Computed values

A surface Rh atom (bonded to 9 Rh, and to Cl and Ga of the adsorbate; 0.1 Å above the adsorbate-free surface's top heavy atom) beside reacted GaCl3 (split into ClGa (on Rh) and 2 × Cl (on Rh)) on pristine Rh(111) (surface coverage 1.01 nm⁻²) was studied in PBEsol ΔSCF on r²SCAN+rVV10 geometries (remark: its lab check passed, but had no case like this; other products may be lower), where its core-level Rh 3d5/2 binding energy (from the Fermi level, calibrated to one measured line) equals 306.87 eV and its core-level Rh 3d5/2 binding-energy shift (relative to the substrate's own line) equals -0.35 eV.